First-principles data

LDA gives V_Mo (q = 0) in MoNbS2Se2 (P3m1) (24-atom cell, μi = μi(pure element)) (remark: doubtful: it includes the strain energy of another functional's geometry) an E_f of 5.56 eV.
r2SCAN gives V_Si (q = 0) (site 1 of 2) in Pd6Si2Ge (P3) (27-atom cell, μi = μi(pure element)) (remark: doubtful: it includes the strain energy of another functional's geometry) an E_f of 2.51 eV.
MACE-MPA-0 (machine-learned potential) gives V_Pt (q = 0) in K2PtC2 (P-3m1) (30-atom cell, μi = μi(pure element)) an E_f of 2.29 eV.
PBEsol gives V_Te (q = 0) (site 4 of 5) in Zn6SeTe5 (P3m1) (36-atom cell, μi = μi(pure element)) an E_f of 3.10 eV.
r2SCAN predicts that V_S (q = 0) (4-fold site) in hexagonal copper(II) sulfide (S-rich environment, 36 atoms per supercell) (remark: doubtful: it includes the strain energy of another functional's geometry) has an E_f of 1.76 eV.
PBE+D3 gives a neutral Ga vacancy (next to 5 Al and 7 Ga) in GaAl (Pm) (32-atom cell, Ga-rich) (remark: doubtful: it includes the strain energy of another functional's geometry) an E_f of 0.18 eV.
MACE-MPA-0 (machine-learned potential) predicts that Te_i (q = 0) in wurtzite cadmium telluride (P6_3mc) (Cd-rich environment, 36 atoms per supercell) (remark: doubtful) has an E_f of 2.43 eV.
PBEsol predicts that Sr_i (q = 0) in LiSrN (P4_2/mmc) (24-atom cell, μi = μi(pure element)) (remark: doubtful: it includes the strain energy of another functional's geometry) has an E_f of 2.74 eV.
LDA predicts that Zr_Hf (q = 0) in ordered Hf0.5Zr0.5O2 (P-4m2) (24-atom cell, μi = μi(pure element)) (remark: doubtful: it includes the strain energy of another functional's geometry) has an E_f of -0.04 eV.
SevenNet-0+D3(BJ) (machine-learned potential) predicts that a neutral Al-on-Zn antisite in Zn2Ga3AlO8 (R-3m) (28-atom cell, from the pure elements) has an E_f of -1.91 eV.
r2SCAN gives Sb_In (q = 0) in ordered In0.5Ga0.5Sb (Cm) (36-atom cell, μi = μi(pure element)) (remark: doubtful: it includes the strain energy of another functional's geometry) an E_f of 0.54 eV.
r2SCAN+rVV10 predicts that V_Si (q = 0) (site 5 of 5) in ordered Sn0.375Si0.625 (R3m) (Si-rich environment, 32 atoms per supercell) (remark: doubtful: it includes the strain energy of another functional's geometry) has an E_f of 1.84 eV.
SCAN gives a neutral In vacancy (site 1 of 2) in InTe (R3m) (under +1.2% of biaxial strain in the (0001) plane, 28-atom cell, In-rich) (remark: doubtful: it includes the strain energy of another functional's geometry) an E_f of 1.81 eV.
PET-OMat-S (machine-learned potential) gives V_Cu (q = 0) (next to 4 As and 6 Cu) in SrCu4As2 (R-3m) (28-atom cell, μi = μi(pure element)) an E_f of 0.09 eV.
PET-OMat-S (machine-learned potential) gives Te_S (q = 0) (site 3 of 3) in ordered NbS1.5Te0.5 (P3m1) (24-atom cell, μi = μi(pure element)) (remark: doubtful: it includes the strain energy of another functional's geometry) an E_f of 1.35 eV.
MACE-MPA-0+D3(BJ) (machine-learned potential) predicts that As_i (q = 0) in ordered In0.5Ga0.5As (P-4m2) (24-atom cell, μi = μi(pure element)) has an E_f of 2.21 eV.